DFT results

crystal & system & method & remark & 0 K thermochemical threshold energy [eV] \\
\hline
electron-impact ion-pair formation from gas-phase IrOBr$_{3}$ giving IrOBr$_{2}$⁺ and Br⁻ & - & PBE0-D3(BJ)//ωB97X-D3(BJ) & not checked against measurements & 7.82 \\
gas-phase negative ion formation via e⁻ + IrO$_{2}$H → Ir(O)H⁻ + O & - & CCSD(T)//ωB97X-D3(BJ) & not checked against measurements; some of this molecule's thresholds have a large triples correction & 3.99 \\
gas-phase dissociative electron attachment e⁻ + SeMe(CF3) → SeMe + CF3⁻ & - & CCSD(T)//ωB97X-D3(BJ) & not checked against measurements & 1.01 \\
gas-phase dissociative attachment (e + NH$_{2}$I → H + NHI⁻, anion made up of weakly associated fragments) & - & ωB97M-V//ωB97X-D3(BJ) & not checked against measurements; a ground state's spin is unsure & 2.41 \\
gas-phase ion-pair formation e⁻ + HiPr-fmd → CH3CHNHCHNCH(CH3)2⁺ + CH3⁻ + e⁻ & parent molecule: N,N'-diisopropylformamidine & PBE0-D3(BJ)//ωB97X-D3(BJ) & not checked against measurements & 9.21 \\
e + AsF$_{3}$ → F + AsF$_{2}$+ + 2e (dissociative ionization, gas phase) & - & r2SCAN-D4//ωB97X-D3(BJ) & not checked against measurements & 14.11 \\
O⁻ + Cl channel of DEA to gaseous ClO & - & CCSD(T)//ωB97X-D3(BJ) & not checked against measurements & 1.21 \\
electron-induced loss of a singly charged hydrogen cation from gas-phase HCN leaving neutral CN and 2 free electrons & parent molecule: hydrogen cyanide & B2GP-PLYP-D3(BJ)//ωB97X-D3(BJ) & this method's mean absolute error is over its lab check's limit & 19.09 \\
gas-phase ion-pair formation e⁻ + TiCp(OH) → Ti(OH)⁺ + Cp⁻ + e⁻ & - & PBE0-D3(BJ)//ωB97X-D3(BJ) & not checked against measurements; an electronic state is unsure & 9.15 \\
gas-phase dissociative ionization e⁻ + Hf(OiPr)2 → Hf(OiPr) + OiPr⁺ (rearranged) + 2 e⁻ & - & B2GP-PLYP-D3(BJ)//ωB97X-D3(BJ) & not checked against measurements & 11.00 \\
gas-phase dissociative ionization e⁻ + MoCp2Cl → MoCp2 + Cl⁺ + 2 e⁻ & - & B2GP-PLYP-D3(BJ)//ωB97X-D3(BJ) & not checked against measurements & 16.52 \\
the gas-phase ion-pair formation e⁻ + RhO2 → RhO⁺ + O⁻ + e⁻ & - & CCSD(T)//ωB97X-D3(BJ) & not checked against measurements; some of this molecule's thresholds have a large triples correction & 11.94 \\
gas-phase dissociative electron attachment e⁻ + Ir(allyl)(CO)2 → Ir(CO)2 + allyl⁻ & - & B2GP-PLYP-D3(BJ)//ωB97X-D3(BJ) & not checked against measurements & 3.20 \\
electron-attachment-induced cleavage of vapor-phase CF$_{3}$CHFCF$_{3}$ into neutral CF$_{3}$CHCF$_{3}$ and the atomic fluorine anion & parent molecule: 1,1,1,2,3,3,3-heptafluoropropane & ωB97M-V//ωB97X-D3(BJ) & not checked against measurements & 1.33 \\
gas-phase dissociative ionization e⁻ + SbMe2(iPr) → SbMe2⁺ + iPr + 2 e⁻ & - & r2SCAN-D4//ωB97X-D3(BJ) & not checked against measurements & 9.58 \\
electron-attachment-induced cleavage of vapor-phase SiCl$_{3}$ into neutral SiCl$_{2}$ and the atomic chlorine anion & - & PBE0-D3(BJ)//ωB97X-D3(BJ) & not checked against measurements & -0.53 \\
the gas-phase dissociative ionization e⁻ + IrCl2(OH) → IrCl2⁺ + OH + 2 e⁻ & - & B2GP-PLYP-D3(BJ)//ωB97X-D3(BJ) & not checked against measurements; a ground state's spin is unsure & 12.58 \\
electron attachment to an isolated TaF$_{2}$(OH) molecule with dissociation into neutral TaF$_{2}$ and the OH⁻ anion & - & ωB97M-V//ωB97X-D3(BJ) & not checked against measurements; a ground state's spin is unsure & 3.99 \\
the gas-phase ion-pair formation e⁻ + SnH2(NH2) → SnH(NH2)⁺ + H⁻ + e⁻ & - & PBE0-D3(BJ)//ωB97X-D3(BJ) & not checked against measurements & 9.33 \\
e + RhH(CO)$_{2}$ → H + Rh(CO)$_{2}$+ + 2e (dissociative ionization, gas phase) & - & ωB97M-V//ωB97X-D3(BJ) & not checked against measurements; a ground state's spin is unsure & 10.58 \\
gas-phase dissociative electron attachment e⁻ + SnMe3(OSiH3) → SnMe2(OSiH3) + CH3⁻ & - & B2GP-PLYP-D3(BJ)//ωB97X-D3(BJ) & not checked against measurements & 2.94 \\
electron-induced loss of a singly charged chlorine cation from gas-phase GeH$_{2}$Cl leaving neutral GeH$_{2}$ and 2 free electrons & - & PBE0-D3(BJ)//ωB97X-D3(BJ) & not checked against measurements & 16.12 \\
gas-phase ion-pair formation e⁻ + Si(NHtBu) → Si⁻ + NHtBu⁺ (rearranged) + e⁻ & - & ωB97M-V//ωB97X-D3(BJ) & not checked against measurements & 7.84 \\
gas-phase dissociative ionization e⁻ + MoCp2(NH2)2 → MoCp(NH2)2⁺ + Cp + 2 e⁻ & - & B2GP-PLYP-D3(BJ)//ωB97X-D3(BJ) & not checked against measurements; a ground state's spin is unsure & 8.58 \\
gas-phase dissociative electron attachment e⁻ + Hacac → CH3CCHC(O)CH3⁻ + OH & parent molecule: acetylacetone (enol) & PBE0-D3(BJ)//ωB97X-D3(BJ) & not checked against measurements & 3.80 \\
gas-phase ion-pair formation e⁻ + HfBr(NMe2) → Hf(NMe2)⁺ + Br⁻ + e⁻ & - & B2GP-PLYP-D3(BJ)//ωB97X-D3(BJ) & not checked against measurements; the spin-orbit correction may lower a closed shell slightly too much & 7.21 \\
the gas-phase dissociative ionization e⁻ + BH(CO) → BH⁺ + CO + 2 e⁻ & - & PBE0-D3(BJ)//ωB97X-D3(BJ) & not checked against measurements & 12.13 \\
the gas-phase dissociative electron attachment e⁻ + Si(OH)3(OMe) → Si(OH)2(OMe)⁻ + OH & - & CCSD(T)//ωB97X-D3(BJ) & not checked against measurements & 4.53 \\
the gas-phase dissociative ionization e⁻ + SiHCl2I → SiHClI⁺ + Cl + 2 e⁻ & - & PBE0-D3(BJ)//ωB97X-D3(BJ) & not checked against measurements & 12.14 \\
gas-phase negative ion formation via e⁻ + RhH(OAc)$_{2}$ → Rh(OAc)$_{2}$⁻ + H & - & PBE0-D3(BJ)//ωB97X-D3(BJ) & not checked against measurements & 0.96 \\
gas-phase dissociative electron attachment e⁻ + OsCp → Os + Cp⁻ & - & B2GP-PLYP-D3(BJ)//ωB97X-D3(BJ) & not checked against measurements; a structure keeps a stray imaginary mode & 1.78 \\
the gas-phase ion-pair formation e⁻ + WFCl3 → WCl3⁺ + F⁻ + e⁻ & - & r2SCAN-D4//ωB97X-D3(BJ) & not checked against measurements; a ground state's spin is unsure & 10.03 \\